Q: What does RPBE//rev-vdW-DF2 give for CH<sub>3</sub> adsorbed on the (111) facet of CoSi<sub>2</sub> with Si as the terminating layer (remark: the same calculation in rev-vdW-DF2 missed its lab check)?
A: The surface binding energy of the adsorbate, E<sub>b</sub> (negative if bound) is -1.90 eV and the reaction energy of formation from gaseous CH<sub>4</sub> and gaseous H<sub>2</sub> is 0.47 eV.

Q: What does rev-vdW-DF2 give for cyclo[CH2CH2CH2CHCH] adsorbed on Si-terminated HfSi(210) (axes b < c < a) (remark: this method missed its lab check)?
A: The surface binding energy of the adsorbate, E<sub>b</sub> (negative if bound) is -0.96 eV and the reaction energy of formation from gaseous CH<sub>4</sub> and gaseous H<sub>2</sub> is 3.85 eV.

Q: What does HSE06-D3//r²SCAN+rVV10 give for InMe3 adsorbed on hydroxylated α-Al2O3(0001), with 15.3 bridging OH per nm² (molecular adsorption, coverage 0.73 nm⁻²) (remark: not checked against measurements)?
A: The adsorption energy, negative when adsorption is favourable is -1.35 eV.

Task: estimate the rev-vdW-DF2 result for O<sub>2</sub>(ads) on clean Cu(100) (molecular adsorption, coverage 0.99 nm⁻²) (remark: the same calculation in r2SCAN+rVV10 missed its lab check).
Answer: adsorption energy, negative when adsorption is favourable -1.88 eV

Task: estimate the r²SCAN+rVV10 result for iPrOH adsorbed on amorphous SiO2 with 4.1 Si-CH3 per nm² (molecular adsorption, coverage 0.69 nm⁻²) (remark: not checked against measurements; one small patch, and a learned potential made the glass).
Answer: adsorption energy, negative when adsorption is favourable -0.52 eV

Task: estimate the r²SCAN+rVV10 result for NH2 adsorbed on Si(111), with one CH3 on each top Si atom (coverage 0.87 per nm², intact) (remark: not checked against measurements; at best metastable, as a reacted form is lower in r2SCAN+rVV10; a bond of the surface opens).
Answer: adsorption energy, negative when adsorption is favourable -0.30 eV

Task: estimate the rev-vdW-DF2 result for BF<sub>3</sub> on p(2×1)-O/Mo(110), 0.5 ML O in threefold hollows (molecular adsorption, coverage 0.89 nm⁻²) (remark: not checked against measurements).
Answer: adsorption energy, negative when adsorption is favourable -0.63 eV

Q: What does ωB97M-V//r²SCAN+rVV10 give for XeF<sub>2</sub> on defective single-layer MoS<sub>2</sub> (unsupported), with 1 in 16 S sites of the top S layer vacant (molecular adsorption, coverage 0.72 nm⁻²) (remark: not checked against measurements; at best metastable, as a reacted form is lower in r2SCAN+rVV10)?
A: The adsorption energy, negative when adsorption is favourable is -0.39 eV.

Task: estimate the rev-vdW-DF2//r²SCAN+rVV10 result for SiH<sub>3</sub>Cl(ads) on a-HfO<sub>2</sub>, OH site density 6.7 /nm² (molecular adsorption, coverage 0.84 nm⁻²) (remark: not checked against measurements; one small patch, and a learned potential made the glass; at best metastable, as a reacted form is lower in r2SCAN+rVV10).
Answer: adsorption energy, negative when adsorption is favourable -0.45 eV

Task: estimate the RPBE-D3//r²SCAN+rVV10 result for EtSH adsorbed on Ge(100)-(2×1), with one OH and one H on each dimer, and every OH on the same side of the row (molecular adsorption, coverage 0.78 nm⁻²) (remark: not checked against measurements).
Answer: adsorption energy, negative when adsorption is favourable -0.55 eV

Task: estimate the rev-vdW-DF2//r²SCAN+rVV10 result for BuNH2 adsorbed on 4H-SiC(0001), with one OH on each top Si atom (molecular adsorption, coverage 1.02 nm⁻²) (remark: not checked against measurements; an idealized termination).
Answer: adsorption energy, negative when adsorption is favourable -0.70 eV

Q: What does r²SCAN+rVV10//rev-vdW-DF2 give for cyclic CH(CH<sub>3</sub>)CH<sub>2</sub>CH<sub>2</sub>CH<sub>2</sub>CH<sub>2</sub> adsorbed on the Rh(211) surface (remark: the same calculation in rev-vdW-DF2 missed its lab check; the slab's lower magnetic state isn't used)?
A: The surface binding energy of the adsorbate, E<sub>b</sub> (negative if bound) is -1.08 eV and the reaction energy of formation from gaseous CH<sub>4</sub> and gaseous H<sub>2</sub> is 3.47 eV.

Task: estimate the RPA+rSE@PBEsol//r²SCAN+rVV10 result for TiCl<sub>4</sub> on fluorinated anatase TiO<sub>2</sub>(101) (5.2 terminal and 5.2 bridging F per nm²) (molecular adsorption, coverage 0.86 nm⁻²) (remark: not checked against measurements).
Answer: adsorption energy, negative when adsorption is favourable -0.42 eV

Q: What does rev-vdW-DF2//r²SCAN+rVV10 give for Hf(NMe2)4 adsorbed on hydroxylated β-Ga2O3(010), with 5.8 terminal OH and 5.8 bridging OH per nm² (molecular adsorption, coverage 0.73 nm⁻²) (remark: not checked against measurements; at best metastable, as a reacted form is lower in r2SCAN+rVV10)?
A: The adsorption energy, negative when adsorption is favourable is -1.37 eV.

Task: estimate the rev-vdW-DF2 result for MoF5 adsorbed on Si-terminated hexagonal MoSi2(10-11) (remark: this method missed its lab check; the surface itself rearranges).
Answer: surface binding energy of the adsorbate, E<sub>b</sub> (negative if bound) -2.34 eV and formation energy w.r.t. Mo(s) + HF(g) + H<sub>2</sub>(g) -2.96 eV

Q: What does optB88-vdW//rev-vdW-DF2 give for Ru(C2H5)Cp(CO)2 adsorbed on Ru(0001) precovered with 7.5 NH per nm² (A = 1.59 nm²) (remark: the same calculation in rev-vdW-DF2 missed its lab check on clean surfaces)?
A: The surface binding energy of the adsorbate, E<sub>b</sub> (negative if bound) is -1.75 eV and the coverage-induced change in adsorption energy from the clean surface (positive if weaker) is 0.90 eV.